Computed values

Ga<sub>2</sub>PtMn<sub>5</sub>O<sub>12</sub> (No. 71)
functional: DFT (r2SCAN)
formation energy from the elements: -1.74 eV per atom